First-principles data

[r2SCAN+U] Ba1 Co1 Cu1 La1 O5 (space group P4mm, No. 99): electric field gradient V_zz at Ba = 3.71 ×10²¹ V/m², asymmetry parameter η of the Ba EFG tensor = 0.00, magnitude of e²qQ/h at the Ba site = 21.2 MHz, highest Ba NQR frequency = 10.6 MHz, electric field gradient V_zz at La = -10.6 ×10²¹ V/m², asymmetry parameter η of the La EFG tensor = 0.00
[DFT-r2SCAN] BaSr8Au4 (space group C2/m): plasma energy = 2.06 eV, r.m.s. Fermi speed = 3.25 ×10⁵ m/s, product of resistivity and mean free path = 40.5 ×10⁻¹⁶ Ω m², lowest plasma frequency ω_p = 1.92 eV, maximum Drude plasma frequency = 2.13 eV, ρλ product along the best axis = 35.7 ×10⁻¹⁶ Ω m²
[DFT-HSE06] Cs1 O3 (space group P2_1/c, No. 14): maximum magnitude of the atomic-sphere moment μ(O) = 0.30 Bohr magnetons
[r2SCAN shifted to the HSE06 gap] O11 S2 V2 (space group P2_1/c, No. 14): long-wavelength refractive index = 1.88, high-frequency dielectric constant ε_∞ = 3.53, index of refraction at 589 nm = 1.95, double refraction at long wavelengths = 0.067, optical anisotropy Δn (589 nm) = 0.084, Abbe's number = 17
[r2SCAN+rVV10] C8H12N2O4 (space group P-1, No. 2): energy offset between the first and second valence bands = 0.00 eV
[DFT-r2SCAN] Bi2 Ru1 Sc3 Zr3 (space group P-62m, No. 189): L* (CIELAB colour) = 74, a* = 4, CIELAB b* = 1, metric chroma C*_ab = 4
[r2SCAN+U] BiMnIrO6 (space group P42nm): magnitude of e²qQ/h at the Mn site = 11.5 MHz, highest Mn NQR frequency = 3.18 MHz
[DFT-r2SCAN] Zr5Al11 (space group P4mm): reflectivity (450 nm) = 53 %, reflectivity (550 nm) = 55 %, reflectivity (633 nm) = 56 %, reflectivity (650 nm) = 56 %
[DFT-r2SCAN] N5 Ti6 (space group C2/m, No. 12): average Bader volume of Ti = 9.4 Å^3, average Bader volume of N = 11.4 Å^3
[r2SCAN+rVV10] Pt1 Sr2 (space group C2/m, No. 12): partial DOS of Sr 4d states at E_F per eV and Sr atom = 0.42, partial DOS of Pt 5d states at E_F per eV and Pt atom = 0.086
[DFT-r2SCAN] Cl1 P5 Sc6 (space group C2/m, No. 12): formation energy per atom = -1.75 eV atom⁻¹
[DFT-r2SCAN] B1 Li2 Na1 O8 P2 (space group P-1, No. 2): bulk-to-shear modulus ratio = 1.73, longitudinal wave velocity = 6.66 km s⁻¹, transverse elastic wave velocity v_t = 3.80 km s⁻¹, average elastic wave velocity v_m = 4.22 km s⁻¹, Θ_D = 575 K, glass limit of κ_lat = 1.7 W m-1 K-1
[DFT-r2SCAN] As1 B2 Ca3 Pt9 (space group P-3m1, No. 164): calculated E_gap with SO coupling = 0.00 eV
[DFT-r2SCAN] Zr3Pd2PtGa3 (space group P-6): number of electrons in occupied 4s states per Ga atom = 1.2, occupied Ga 4s band center relative to the Fermi level = -6.87 eV, number of electrons in occupied 4p states per Ga atom = 2.4, occupied Ga 4p band center relative to the Fermi level = -2.90 eV
[r2SCAN + SOC] Cs1 O8 Pa1 V2 (space group P-3m1, No. 164): spin splitting of the valence band = 0.00 meV, spin-splitting parameter α of the valence band = 0.00 eV Å, spin-splitting energy ΔE (CB) = 0.00 meV, spin-splitting parameter α of the conduction band = 0.00 eV Å
[DFT-r2SCAN] SrAs2O6 (space group P63/mcm): in-plane (ab) electron effective mass = 0.45 m0, effective mass of electrons along the crystallographic c axis = 0.62 m0
[DFT-r2SCAN] LaYV2O8 (space group I-4m2): basal-plane hole effective mass = 2.4 m0, hole effective mass along the c axis = 4.5 m0
[r2SCAN+rVV10] Hf1 K2 Sr1 Te4 (space group P2/m, No. 10): energy offset between the first and second valence bands = 0.22 eV
[r2SCAN+rVV10] Sn1 Te8 V4 (space group F-43m, No. 216): nearest-neighbour bond length d(V–Te) = 2.69 Å, nearest-neighbour bond length d(Sn–Te) = 2.77 Å
[DFT-r2SCAN] Mo3 Ta2 W1 (space group Cmmm, No. 65): Fermi-level density of states g(E_F) in the presence of SOC = 0.45 per eV per atom
[DFT-r2SCAN] C1 Co1 Dy1 (space group P4_2/mmc, No. 131): electric field gradient V_zz at Co = -12.2 ×10²¹ V/m², asymmetry parameter η of the Co EFG tensor = 0.09, magnitude of e²qQ/h at the Co site = 124 MHz, highest Co NQR frequency = 26.5 MHz, electric field gradient V_zz at C = -2.65 ×10²¹ V/m², asymmetry parameter η of the C EFG tensor = 0.04
[DFT-r2SCAN] Pt3 Ru2 V3 (space group Immm, No. 71): bulk modulus B_0 = 234 GPa
[r2SCAN+U+rVV10] Ba1 Br6 Mn1 (space group C2/c, No. 15): formation energy per atom = -1.35 eV atom⁻¹
[DFT-r2SCAN] Mg2 Pt3 Sc2 (space group R-3m, No. 166): bulk modulus B_0 = 109 GPa